* KLaCdBr6 in P-31c: r2SCAN+rVV10 modulus of the lanthanum nuclear quadrupole coupling e²Qq/h 9.87 MHz, La NQR frequency ν_NQR (highest line) 2.11 MHz, EFG Vzz (Cd) -0.69 ×10²¹ V/m², ηQ(Cd) 0.00, EFG Vzz (Br) 11.2 ×10²¹ V/m², ηQ(Br) 0.97
* Hf6As2S in C2/m: DFT (r2SCAN) first-neighbor distance r(Hf–S) 2.50 angstrom, first-neighbor distance r(Hf–As) 2.75 angstrom
* monoclinic Na2FeSn(PO4)3 in C2: r2SCAN+U occupation n_3d per Fe atom 5.6, centroid of the occupied Fe 3d PDOS (E_VBM = 0) -5.74 eV, occupation n_5s per Sn atom 0.6, centroid of the occupied Sn 5s PDOS (E_VBM = 0) -8.51 eV, occupation n_5p per Sn atom 0.9, centroid of the occupied Sn 5p PDOS (E_VBM = 0) -5.94 eV
* orthorhombic Pt3Cd in Cmmm: DFT (r2SCAN) ε2^inter(3 eV) 10, ε2^inter(5 eV) 5.2
* monoclinic C14H14ClNO5 in P21: r2SCAN+rVV10 average electron effective mass 18.00 mₑ
* monoclinic SrMgIn11 in C2/m: DFT (r2SCAN) CIE L* 93, CIE a* 0.00, b* value -1, CIELAB chroma C* 1
* hexagonal Y2Cu3Ga6 in P-62m: DFT (r2SCAN) Y 4d projected DOS at the Fermi level (states/eV per Y atom) 1.02, Cu 3d projected DOS at the Fermi level (states/eV per Cu atom) 0.11, Ga 4s projected DOS at the Fermi level (states/eV per Ga atom) 0.047, Ga 4p projected DOS at the Fermi level (states/eV per Ga atom) 0.42
* tetragonal CsTcP in P4/nmm: r2SCAN+rVV10 enthalpy of formation -0.47 eV atom⁻¹